First-principles data

NbPtSn (F-43m) by r²SCAN => density 10.93 g/cm³, energy above competing phases 160 meV/atom, cohesive energy 5.55 eV/atom, states at Fermi level 0.91 per eV per atom
Tl₇Ag₃ (P6₃mc) by r²SCAN => density 11.15 g/cm³, energy above competing phases 85 meV/atom, cohesive energy 2.23 eV/atom, states at Fermi level 0.41 per eV per atom
W₂LiN₄H₃ (Pm) by vdW-DF3-opt2 => density 8.88 g/cm³, energy above competing phases 21 meV/atom
Tc₂ReTa₃ (P4/mmm) by r²SCAN => density 15.97 g/cm³, energy above competing phases 1 meV/atom, cohesive energy 7.88 eV/atom, states at Fermi level 0.21 per eV per atom
TiRbF₅ (Pmmn) by r²SCAN => density 3.56 g/cm³, cohesive energy 4.96 eV/atom
Bi₅Ba₃Sb₄ (P4/mmm) by r²SCAN+rVV10 => density 8.39 g/cm³, energy above competing phases 122 meV/atom, cohesive energy 3.09 eV/atom, states at Fermi level 0.53 per eV per atom
Li4SeBr2 (Amm2) by r²SCAN+D4 => density 2.95 g/cm³
ReNb₂KSe₆ (P6̄) by r²SCAN+rVV10 => density 5.80 g/cm³, energy above competing phases -48 meV/atom, cohesive energy 4.88 eV/atom
HgCs₆C₄₈ (P6/mmm) by r²SCAN => density 3.39 g/cm³, energy above competing phases 10 meV/atom, cohesive energy 6.80 eV/atom, states at Fermi level 0.21 per eV per atom
Cu₃KSe₃ (Pm3̄n) by r²SCAN => density 5.01 g/cm³, energy above competing phases 12 meV/atom, cohesive energy 3.38 eV/atom, states at Fermi level 0.65 per eV per atom
Al₄AuCu (I4₁/amd) by r²SCAN => density 6.03 g/cm³, energy above competing phases 6 meV/atom, cohesive energy 3.96 eV/atom, states at Fermi level 0.28 per eV per atom
delafossite LuAgO2 (R-3m) by r²SCAN+rVV10 => density 8.48 g/cm³, energy above competing phases 10 meV/atom, cohesive energy 5.86 eV/atom
NiScAs (F4̄3m) by PBEsol => density 6.22 g/cm³
LaTh2Ni2 (R-3m) by r²SCAN => density 8.93 g/cm³, cohesive energy 5.19 eV/atom
CsCaCO₃F (P6̄m2) by r²SCAN => density 3.70 g/cm³, energy above competing phases 64 meV/atom, cohesive energy 5.38 eV/atom
LaSi (Cmcm) by r²SCAN => density 5.37 g/cm³, energy above competing phases -33 meV/atom, cohesive energy 5.11 eV/atom, states at Fermi level 0.75 per eV per atom [measured: LaSi (Pnma): density 5.43 g/cm³ (X-ray)]